DFT results

Formula	Case	Functional	Remark	Result
TiN(100) (clean surface)	reaction Ru(EtCp)(NC4H4) → Ru(EtCp)* + NC4H4* (Ru(EtCp)(NC4H4) = (ethylcyclopentadienyl)(pyrrolyl)ruthenium), 1.16 nm² cell	RPBE//r2SCAN+rVV10	not checked against measurements	ΔE_rxn (separated reactants → adsorbed products, surface annealed) -0.19 eV
amorphous HfO2 with 6.7 OH per nm²	reaction O-H* + Hf(NMe2)4 → O-Hf(NMe2)3* + HNMe2 (Hf(NMe2)4 = tetrakis(dimethylamido)hafnium) at a full inhibitor layer of 1-octanethiol (bound by OctSH + OH* → C8H17S* + H2O; 4.2 per nm²), less one molecule per cell,, 1.19 nm² cell	HSE06-D3(BJ)//r2SCAN+rVV10	not checked against measurements; a surface atom is drawn up, over an unknown barrier; one patch of a glass that a learned potential made	reaction energy from the separated reactants to the adsorbed products 0.47 eV
α-cristobalite SiO2(101) with 4.9 single silanols per nm²	reaction O-H* + HfCp(NMe2)3 → O-Hf(NMe2)3* + CpH (with further changes of bonds; HfCp(NMe2)3 = (cyclopentadienyl)tris(dimethylamido)hafnium), 1.63 nm² cell	rev-vdW-DF2//r2SCAN+rVV10	not checked against measurements; other bonds change too	energy of the separated products relative to the separated reactants -1.93 eV